{"formula": "amorphous HfO2 with 6.7×10¹⁴ OH/cm²", "case": "GaCl3 adsorbed, surface cell area 1.19 nm², p = 10 Pa", "xc": "transition-state theory on HSE06-D3(BJ)//r²SCAN+rVV10", "remark": "not checked against measurements; includes a surface proton's move; one patch of a glass that a learned potential made", "log10 of the fractional coverage of physisorbed or chemisorbed intact molecules in equilibrium with the gas at 250 °C, not counting reactions": 0.0}